Calculated properties

trigonal W3NbS7Se (P3m1), uniaxial strain ε = +1.6% along [11-20] by r2SCAN+D3(BJ) => density of states within about 0.4 eV of the Fermi level 0.200 states/eV per atom, energy relative to the unstrained cell 2.843 meV/atom, uniaxial stress, positive in tension 3.180 GPa
monoclinic WO2 (tungsten dioxide) (P2_1/c) by r2SCAN => density of states within about 0.4 eV of the Fermi level 0.149 states/eV per atom